Calculated properties

1. ordered Hf0.5Zr0.5O2 (Pc), interstitial H atom neighboring F incorporated on the O sublattice (H(i)–F(O)), on the O site with 1 Hf + 2 Zr neighbours at a mean 2.11 Å, net spin 0 μB at charge 0 and 1 μB at charge -1: r²SCAN + one-dimensional multiphonon theory with HSE06 coupling (remark: one charge is never the lowest (negative U); from an extrapolated curve; such values missed their lab check badly, and real capture can be far faster) electron capture cross-section σn at 300 K via direct multiphonon emission, defect charge q = 0 before capture 1.3e-16 cm²
2. reaction CoH(PF3)4(g) + 2 SiH2I2(g) → CoSi2(s) + 4 PF3(g) + 1/2 H2(g) + 4 HI(g): RPBE//rev-vdW-DF2 (remark: this method missed its lab check, putting depositions too far uphill) reaction energy (electronic) 2.63 eV, free energy change of the reaction at 200 °C, 1 bar of each gas -1.50 eV, free energy change of the reaction at 300 °C, 1 bar of each gas -2.27 eV, free energy change of the reaction at 400 °C, 1 bar of each gas -3.03 eV
3. the product complex of the gas-phase protolysis Rh(EtCp)(chd) + N2H4 → Rh(NH2NH)(chd) + EtCpH, singlet; EtCpH: 1-ethylcyclopentadiene, chd: 1,3-cyclohexadiene: PBE0-D3(BJ)//ωB97X-D3(BJ) (remark: not checked against measurements) H(298 K) − ΣH(free reactants, 298 K) 97.1 kJ mol⁻¹
4. amorphous In-Ga-Zn oxide (In:Ga:Zn = 3:2:1), O atom (bonded to 4 In; 3.77 Å from the defect) at interstitial H (charge +1; as a hydroxyl; nearest metals Ga at 2.2 Å, Ga at 2.4 Å, Zn at 2.5 Å, In at 3.0 Å and In at 3.0 Å): r2SCAN (remark: not checked against measurements; a learned potential made the glass; without the cell's charged background, about 0.2 eV higher per unit of positive charge; with the core hole its sign may differ) initial-state O 1s core-level binding energy shift relative to the O average in the defect-free film 0.72 eV, initial-state contribution to the O 1s binding energy shift, referenced to the same atom with no defect present 0.25 eV
5. HNMe2 adsorbed on Si(111), with one F on each top Si atom, coverage 0.87 per nm², intact: r²SCAN+rVV10 (remark: an idealized termination) minimum N-Si distance between adsorbate N and surface Si 2.00 angstrom, largest change in C-N bond length on adsorption 0.037 angstrom, largest change in C-H bond length on adsorption -0.013 angstrom
6. amorphous SiO2 with 1.4 free OH per nm², etch step (*O)3SiF + HF(g) + NH3(g) → (*O)2SiF2 + *OH + NH3(g) (HF breaking the Si-O back bond, with NH3 as the proton's relay), at the Si that starts bonded to F at 1.58, O at 1.62, O at 1.64 and O at 1.66 Å, whose 1.66 Å bond breaks, 1.45 nm² cell: rev-vdW-DF2//r²SCAN+rVV10 (remark: r2SCAN+rVV10 missed its lab check on barriers; a barrierless path may exist; a higher saddle may lie on the way; one patch of a glass that a learned potential made; one site of one small amorphous model; the saddle covers only a later part of the step; the surface is metastable, as it has a lower form) ΔE‡ relative to the initial state of the path 0.04 eV, transition-state energy relative to the separated reactants -1.51 eV
7. the aqueous oxidation of the Si-Ge bond of Si(OH)3-GeH3 (a cluster model of SiGe) by H2O2 with HCl, 3 further explicit waters, etchant at 1 mol/L, its parts already together, multistep oxidation: LC-ωPBE-D3(BJ)/SMD//B3LYP-D4 (remark: this method missed its lab check; the change with temperature is unreliable; ωB97M-V's barriers for Ge and SiGe are far above those from measured etch rates) log10 k (Eyring, per bond, k in s⁻¹, 80 °C, 1 M preassociated etchant) -5.4
8. Rh at a Σ = 13 (431)[-111] symmetric tilt GB in body-centred cubic Mo, most stable site, one solute atom per 1.01 nm²: r2SCAN shortest Rh–Mo interatomic distance involving the solute 2.48 angstrom, Bader charge of solute Rh -1.11 e, atomic volume of the Rh solute (Voronoi) 15.5 Å³
9. bare 4H-SiC(11-20), recoil ejection of C from the surface, kick along the outward normal to the C atom, which has 4 C-Si bonds to the surface and lies 1.56 Å below the highest atom, 1.07 nm² cell at 0 K, one trajectory after a recoil of 17.77 eV: r²SCAN molecular dynamics normal translational energy En of C at time 3.26 fs 15.01 eV, normal translational energy En of C at time 6.99 fs 9.49 eV, normal translational energy En of C at time 11.15 fs 6.13 eV, normal translational energy En of C at time 16.76 fs 4.21 eV, normal translational energy En of C at time 23.16 fs 3.54 eV, normal translational energy En of C at time 29.9 fs 3.35 eV
10. Ge hopping along the coincidence-site interface of Cu(111) with Si-terminated cubic 3C-SiC(111), matched at 13:9 surface cells, rotated by 13.9°, SiC strained by -1.4% and -1.4%: r2SCAN (remark: this method missed its lab check; an idealized interface) ΔE_sub of Ge relative to the most stable Ge state there 0.00 eV, ΔE(Ge_Cu–V_Cu) vs. the lowest-energy Ge configuration there 0.93 eV
11. Zr-N bond breaking by aqueous HCl etchant on surface-oxidized Zr nitride (surface cluster model Zr(OH)3-NH2), 3 further explicit waters, etchant at 1 mol/L, its parts already together, a path on which the metal first binds the new group: PBE0-D3(BJ)/SMD//B3LYP-D4 (remark: this method missed its lab check; the metal has fewer neighbors than in many solids, so may react far more easily than its film; the metal may hold too few waters; ωB97M-V's barriers on metals are below measured ones) log10 k (Eyring, per bond, k in s⁻¹, 25 °C, 1 M preassociated etchant) 3.0
12. bare (111)-oriented copper surface, C atom (in a molecule with no bond to the surface; bonded to 2 H, N and C; one of 3 alike) of intact adsorbed NEt3, coverage 1.14 per nm²: RPBE ΔSCF on r²SCAN+rVV10 geometries (remark: its lab check passed, but had no case like this; a charge-transfer final state, so the main line may lie higher) EB(C 1s) (EF = 0, calibrated to one experimental line) 285.34 eV
13. Pb2ZrTiO6 (R3m), Ru on Zr's site: r²SCAN with HSE06 band edges (remark: less sure for a partly filled d or f shell; the host's gap is unsure) (+/0) level relative to the valence band maximum 1.82 eV, donor ionization energy (+/0) 2.06 eV
14. a 3-atom W cluster on bare C54-TiSi2(001), lowest form found, unreacted with the surface: r²SCAN+rVV10 (remark: this method missed its lab check; rests on an intact structure that is metastable against reacting with the surface; the thin slab distorts; the surface is metastable, as it has a lower form) binding energy per atom relative to isolated adatoms (positive = bound) 1.06 eV, detachment energy of one atom to an isolated adatom 1.86 eV, formation energy per atom relative to the bulk metal 2.20 eV, average energy per atom needed to remove all atoms of the cluster from the surface to vacuum as free atoms 6.15 eV
15. Al(N(CH3)2)2F/Al-terminated D0₂₃-ZrAl3(110): r²SCAN+rVV10//rev-vdW-DF2 (remark: the same calculation in rev-vdW-DF2 missed its lab check on binding energies) adsorption free energy in the harmonic approximation at 200 °C and 10 Pa -1.76 eV, adsorption free energy in the harmonic approximation at 300 °C and 10 Pa -1.44 eV, adsorption free energy in the harmonic approximation at 400 °C and 10 Pa -1.13 eV
16. zirconium(IV) oxide (P42/nmc), tetragonal structure, in tension along [100], other stresses relaxed: r2SCAN (remark: past the first instability in r2SCAN) strain perpendicular to both the pulling direction and [010] at 2.5% axial extension -0.2 %, strain perpendicular to both the pulling direction and [010] at 5% axial extension -0.2 %, strain perpendicular to both the pulling direction and [010] at 7.5% axial extension 0.1 %, strain perpendicular to both the pulling direction and [010] at 10% axial extension 0.4 %, strain perpendicular to both the pulling direction and [010] at 12.5% axial extension 1.2 %, strain perpendicular to both the pulling direction and [010] at 15% axial extension 2.4 %
17. m-hafnium(IV) oxide, Os incorporated on the Hf sublattice (Os(Hf)), charge 0, spin 1, about C1 symmetry, nucleus: O with 3 Hf at 2.07 to 2.13 Å, 2.71 Å from the atom with the most spin: HSE06 isotropic ¹⁷O hyperfine constant A_iso -12.7 MHz, ¹⁷O dipolar hyperfine coupling T (A∥ = a_iso + 2T) -3.62 MHz, electric quadrupole interaction constant eQV_zz/h of O-17 1.53 MHz, quadrupolar asymmetry parameter ηQ 0.45, Voronoi spin population of the atom 0.048 electrons, atomic s spin population ρs (PAW sphere) 0.003 electrons
18. reaction HI* → H* + I* on Ru(0001) precovered with 3.1 Me-amd per nm², 1.59 nm² cell, Me-amd: N,N'-dimethylacetamidinate: harmonic transition-state theory on rev-vdW-DF2 (remark: this method missed its lab check on clean surfaces' barriers; the saddle is mainly another motion than the bond's breaking) log10 of the forward rate coefficient in s⁻¹ at 200 °C 10.2, log10 of the forward rate coefficient in s⁻¹ at 300 °C 10.5, log10 of the forward rate coefficient in s⁻¹ at 400 °C 10.7, lg(k_rev/s⁻¹) at 300 °C, site-normalised, unit coverages -8.7
19. bixbyite diindium trioxide (Ia-3), native O interstitial neighboring Sn incorporated on the In sublattice (O(i)–Sn(In)), in its lowest form at each charge: DD-r²SCAN (remark: not checked against measurements) relaxation volume at charge -1, Fermi level at the top of the valence band 5.4 Å³, V_rel (q = -1, EF = CBM) -0.3 Å³, biaxial strain coefficient of the defect formation energy ((001) plane, tensile positive), lowest value over all orientations, charge state -1, Fermi energy at the valence-band edge -68 meV/%, largest (most positive) strain derivative of the formation energy among defect orientations, (001) biaxial tension, charge state -1, Fermi level at the valence band maximum -56 meV/%, rate of change of the formation energy with uniaxial-stress tensile strain along [110], q = -1, Fermi energy at the valence band edge, lowest value over orientations -59 meV/%, maximum strain derivative of the defect formation energy over orientations, uniaxial tension along [110], charge state -1, Fermi level at the VBM 20 meV/%
20. an O vacancy with added S near the interface of amorphous HfO2 on amorphous SiO2, 1.2 Å into the amorphous HfO2 from interface 1: TASK (remark: one site in one model; a metastable level in HSE06; the passivant doesn't stay bonded at the defect; the defect moves or rebonds away from this site; includes a wider rearrangement of the stack; an unsure charge correction; the same calculation in HSE06 missed its lab check) ε(+6/+5) − E_VBM, a-HfO2 1.85 eV
21. non-crystalline In-Ga oxide of metal composition In:Ga = 3:1, O atom (bonded to 4 In at 2.02 to 2.24 Å), defect-free, quenched sample 6: LAK on r²SCAN geometries (remark: such values missed their lab check; a learned potential made the glass) ¹⁷O quadrupolar coupling constant C_Q -2.23 MHz
22. Ag diffusion in fcc Rh (bulk): r2SCAN (remark: this method missed its lab check) ΔE_sub of Ag relative to the most stable Ag state there 0.00 eV, ΔE(Ag_Rh–V_Rh) vs. the lowest-energy Ag configuration there 1.62 eV
23. wurtzite CdSe (P63mc), Pt on Cd's site: r²SCAN+rVV10 with HSE06 band edges (remark: spin-orbit coupling matters here, and is left out; less sure for a partly filled d or f shell) (+/0) level relative to the valence band maximum 0.63 eV, donor ionization energy (+/0) 0.95 eV, acceptor ionization energy (0/−) 1.44 eV, (0/−) level's depth below the conduction band minimum 0.15 eV
24. w-aluminium nitride, Zr incorporated on the Al sublattice neighboring C incorporated on the N sublattice (Zr(Al)–C(N)), charge +1, spin 1/2, about C3v symmetry: PBEsol on HSE06 geometries total net spin on aluminum atoms 0.04 electrons, total net spin on carbon atoms 0.57 electrons, total net spin on nitrogen atoms 0.26 electrons, total net spin on zirconium atoms 0.12 electrons
25. SiH3Cl* → SiH3* + Cl* on Br-precovered, Si-terminated tetragonal MoSi2(112) (6.5 Br/nm²), 1.24 nm² cell: r²SCAN+rVV10//rev-vdW-DF2 (remark: the same calculation in rev-vdW-DF2 missed its lab check on clean surfaces' barriers; the layer has a lower arrangement that the search missed; the barrier may be too high, as the path starts above the reactants' lowest state; the surface itself rearranges; the layer rearranges into a higher form than its reference, and a lower one may exist) TS energy vs. gas-phase reactant 1.83 eV, ΔEa,app (covered − clean), with gas-phase reference states 1.77 eV
26. the aqueous cleavage of the Ge-N bond of GeF3-NH2 (a cluster model of the oxidised surface of a nitride of Ge) by water, 3 further explicit waters, in pure water, associative path: DLPNO-CCSD(T)/CBS//B3LYP-D4 plus ωB97M-V/SMD solvation (remark: this method missed its lab check; no saddle was found, so a constrained structure stands in for it) G(TS1) − G(separated reactants) for Ge–O formation at 25 °C 29.7 kJ mol⁻¹
27. diplatinum silicide (I4/mmm), freestanding 1.65 nm thick membrane with (101) surface orientation, made, 15 atomic layers, both faces Pt-terminated and cut 0.82 Å above the next Si layer: RPBE on rescaled r²SCAN geometries electronic density of states at the Fermi energy, N(EF) 0.297 states/(eV atom)
28. isolated AlN(10-10) slab of 6 cation planes built from the P6_3mc wurtzite phase, 3×2 cell, bare, doped with 1 Ga for Al per 92 Å² cell, dopants in the outermost cation layer: r²SCAN on r²SCAN+rVV10 geometries (remark: the same calculation in r2SCAN+rVV10 missed its lab check) E_seg of Ga from mid-film, negative = favorable -0.361 eV per Ga
29. wz-ZnO:Na,In with 25% Na and 25% In as percentages of all cation sites, stress-free, one quasi-random Zn24Na12In12O48 cell: r2SCAN (remark: the same calculation in HSE06 missed its lab check) calculated VBM–CBM gap (counting any defect levels) 0.66 eV
30. Ta–O bond cleavage in TaO(OH)2-OTaO(OH)2 (a cluster model of Ta2O5) by HF in aqueous solution, 1 further explicit water, etchant at 1 mol/L, a path on which the metal first binds the new group: PBE0-D3(BJ)/SMD//B3LYP-D4 (remark: this method missed its lab check; includes the metal's uptake of water; the metal may hold too few waters; forms with a further bridge, which can be much lower, were left out) reactant-complex free energy at 25 °C, referenced to the free reactants -9.4 kJ mol⁻¹, Gibbs free energy of the first transition state (Ta-F bond formation and H transfer) relative to the separated reactants at 25 °C 6.9 kJ mol⁻¹, intermediate free energy referenced to the free reactants (bond not yet broken, entering group other than water bonded to the metal, 25 °C) -58.6 kJ mol⁻¹, G(TS2) − G(separated reactants) for the Ta–O bond-breaking step at 25 °C -5.8 kJ mol⁻¹, Gibbs free energy of the product complex relative to the separated reactants at 25 °C -13.6 kJ mol⁻¹
31. amorphous HfO2 on amorphous InGaZn4O7, Hf atom (bonded to 7 O at 2.00 to 2.31 Å; 2.4 Å from the defect's centre; 1.4 Å into the amorphous HfO2 from the interface) at an O vacancy with added 2 H (charge +4; 0.5 Å into the amorphous InGaZn4O7 from the interface) in a stack: r²SCAN ΔSCF on HSE06 geometries (remark: atoms' shifts narrowly missed their lab check; one small model of the interface; includes a wider rearrangement of the stack; an unsure alignment; atoms move off their sites; the passivant doesn't stay bonded at the defect; the defect has rebonded away from its first site; the frozen core made Hf's shifts 21% too large in test molecules) Hf 4f chemical shift relative to the same atom in the absence of the defect 0.62 eV
32. non-crystalline In–Ga–Zn oxide with [In]:[Ga]:[Zn] = 3:1:2, O atom (bonded to 3 In and 1 Zn; 2.69 Å from the defect) at interstitial H (charge -1; as a hydroxyl; nearest metals Ga at 2.3 Å, Zn at 2.6 Å, In at 2.7 Å, Ga at 2.8 Å and In at 2.8 Å): HSE06 on r²SCAN geometries (remark: such values missed their lab check; a learned potential made the glass; it may ionize in a larger cell; metals trap two of the electrons, and in HSE06 such forms are almost never as stable as charge +1) ¹⁷O quadrupolar coupling constant C_Q -3.38 MHz